Calculated properties

| crystal | space group | case | theory | remark | result | experimental value |
|---|---|---|---|---|---|---|
| NaLiNb2O6 | #146 | +1.5% shear, axes [0001] and [11-20] | PBE | - | average electron effective mass 1.19 m_e | - |
| GeBi2Se4 | - | 2D sheet | SCAN | doubtful | EA 5.8 eV | - |
| BVSi2 | #160 | - | PBE | - | volume 13 A^3/atom | - |
| Ta4NbVC4 | #12 | - | PET-OMat-S (machine-learned potential) | - | E_form -0.6 eV/atom | - |
| CrMn2Si | #225 | - | LDA | doubtful: it includes the strain energy of another functional's geometry | E_form -0.4 eV/atom | - |
| Sr2HfRuO6 | P4/mcc | - | PBEsol | - | calculated bandgap energy 0.0 eV | - |
| ordered Sn0.5Si0.5C | #122 | - | PBE | - | lattice constant a 4.744 Å; c-axis lattice parameter 9.314 Å; density ρ 5.412 g/cm3; avg. NN distance rNN 1.980 Å | - |
| PdAuSn2 | P-3m1 | - | BLYP | - | calculated bandgap energy 0.0 eV | - |
| ordered Cd0.75Zn0.25Se | #156 | - | Stillinger-Weber (force field) | - | volume 26 A^3/atom | - |
| NaAu2Cu2P4 | P-3m1 | - | PET-OMat-S (machine-learned potential) | - | volume 20 A^3/atom | - |
| In2GaAlO6 | P-6m2 | at 8 GPa | SevenNet-l3i5 (machine-learned potential) | - | volume 11 A^3/atom | - |
| V2AgO4 | #141 | ferromagnetically ordered | RPBE | - | density of electronic states g(E) within roughly 0.4 eV on either side of the Fermi level 0.741 states/eV per atom; electron spin polarization in an energy window around EF 98.85 %; largest single-site spin moment (m_max) 1.500 Bohr magnetons | - |
| MgSbF5 | #14 | - | LDA | - | volume 13 A^3/atom | - |
| KInBrI | R3m | at 1.5 GPa | GLLB-SC | - | harmonic mean of the directional hole effective masses 1.207 m_e | - |
| fcc Au | - | - | r2SCAN | - | elastic tensor component C44 26.59 GPa; Poisson's ratio (Voigt–Reuss–Hill average) 0.442; longitudinal wave velocity of the polycrystalline aggregate 3.115 km/s; vt (polycrystal) 1.004 km/s; Debye temperature derived from elastic moduli 130.9 K | C44 = 42 GPa (fcc, 298 K), Poisson's ratio = 0.42 (fcc, as drawn), longitudinal speed of sound = 3240 m/s, or 3.24 km/s (293 K, hard drawn), transverse speed of sound = 1200 m/s (293 K, hard drawn), Debye temperature = 162 K (0 K, from elastic constants) |
| TiW3Si8 | #71 | - | PBEsol | doubtful: the average over energy may be far from the value at the Fermi level itself, and can even change the other way | density of electronic states g(E) within roughly 0.4 eV on either side of the Fermi level 0.256 states/eV per atom | - |